Computed values

Compound & System & Functional & Remark & C-N distance in the transition state (breaking bond) [Å] & Magnitude of the transition state's imaginary frequency (rigid slab) [cm-1] & Net Bader charge on the adsorbate in the transition state [e] & Zero-point correction to the forward barrier [eV] \\
\hline
loss of one N atom from adsorbed CH$_{2}$N to the Co/Si-terminated CoSi$_{2}$(110) surface, leaving CH$_{2}$* and N* & - & rev-vdW-DF2 & - & 2.16 & 320 & -2.06 & -0.08 \\
CH$_{3}$N(CH$_{3}$)CHCH* dissociation to N(CH$_{3}$)$_{2}$* + C$_{2}$H$_{2}$* on NiAl(100)-Al & - & rev-vdW-DF2 & - & 2.62 & 148 & -2.45 & -0.13 \\
CH$_{3}$NH$_{2}$(ads) → CH$_{3}$(ads) + NH$_{2}$(ads) on mixed-terminated (Si/Ti) Ti$_{5}$Si$_{3}$(0001) & - & rev-vdW-DF2 & the program warned about an electronic state & 1.97 & 583 & -0.44 & -0.18 \\
CH$_{3}$N(ads) → CH$_{3}$(ads) + N(ads) on the Pt(111) surface & - & rev-vdW-DF2 & - & 1.94 & 519 & -0.40 & -0.10 \\
CH$_{3}$N(CH)CH$_{2}$* dissociation to CH$_{3}$NCH$_{2}$* + CH* on Ni$_{2}$Al$_{3}$(10-11)-Al & - & rev-vdW-DF2 & - & 2.33 & 360 & -2.58 & -0.11 \\
N loss from HCN* to give CH* and N* on the Si-terminated (10-12) facet of TaSi$_{2}$ already carrying 7.9 Si adatoms per nm² & 1.53 nm² of surface per periodic cell & rev-vdW-DF2 & - & 2.17 & 392 & -3.20 & -0.06 \\